Q: What does r2SCAN+rVV10 shifted to the HSE06 gap give for C₆H₅BrN₂O [P2₁/c, no. 14]?
A: The static refractive index n(0) is 1.80, the high-frequency dielectric constant is 3.24, the refractive index at a wavelength of 589 nm is 1.85, the long-wavelength Δn is 0.418, the birefringence (λ = 589 nm) is 0.464 and the ν_d is 23.

Task: estimate the r2SCAN+rVV10 shifted to the HSE06 gap result for K₂Np₂HfSe₆ [C2/m, no. 12].
Answer: static refractive index n(0) 2.59, high-frequency dielectric constant 6.70, refractive index at a wavelength of 589 nm 2.81, long-wavelength Δn 0.572, birefringence (λ = 589 nm) 0.756 and threshold energy for direct absorption of 1 per micrometer 1.67 eV

Q: What does r2SCAN+rVV10 shifted to the HSE06 gap give for KBSe₃ [Cc, no. 9]?
A: The static refractive index n(0) is 2.26, the high-frequency dielectric constant is 5.09, the refractive index at a wavelength of 589 nm is 2.40, the long-wavelength Δn is 0.376, the birefringence (λ = 589 nm) is 0.491 and the threshold energy for direct absorption of 1 per micrometer is 2.55 eV.

Task: estimate the r2SCAN+rVV10 shifted to the HSE06 gap result for Cs₂NbBr₂Cl₄ [I4/mmm, no. 139].
Answer: static refractive index n(0) 1.91, high-frequency dielectric constant 3.67, refractive index at a wavelength of 589 nm 1.75, long-wavelength Δn 0.072, birefringence (λ = 589 nm) 0.096 and threshold energy for direct absorption of 1 per micrometer 1.69 eV

Task: estimate the r2SCAN+rVV10 shifted to the HSE06 gap result for Rb₂AgSnBr₅ [Cmc2₁, no. 36].
Answer: static refractive index n(0) 2.00, high-frequency dielectric constant 3.99, refractive index at a wavelength of 589 nm 2.09, long-wavelength Δn 0.061, birefringence (λ = 589 nm) 0.087 and ν_d 14

Task: estimate the r2SCAN shifted to the HSE06 gap result for Cs₄PbNp₃O₁₂ [Im3̄m, no. 229].
Answer: static refractive index n(0) 2.16, high-frequency dielectric constant 4.67, refractive index at a wavelength of 589 nm 2.25, ν_d 18, threshold energy for direct absorption of 1 per micrometer 3.84 eV and computed offset of the absorption onset above the band gap 0.56 eV

Q: What does r2SCAN+rVV10 shifted to the HSE06 gap give for SrNdCuSe₃ [Cmcm, no. 63]?
A: The static refractive index n(0) is 2.60, the high-frequency dielectric constant is 6.76, the refractive index at a wavelength of 589 nm is 2.85, the long-wavelength Δn is 0.084, the birefringence (λ = 589 nm) is 0.093 and the threshold energy for direct absorption of 1 per micrometer is 2.36 eV.

Q: What does r2SCAN+rVV10 shifted to the HSE06 gap give for luzonite-type In3GaAs4 [P-43m]?
A: The static refractive index n(0) is 3.44, the high-frequency dielectric constant is 11.8, the refractive index at a wavelength of 589 nm is 3.91, the threshold energy for direct absorption of 1 per micrometer is 0.65 eV, the computed offset of the absorption onset above the band gap is 0.06 eV and the threshold energy for direct absorption of 10 per micrometer is 2.10 eV.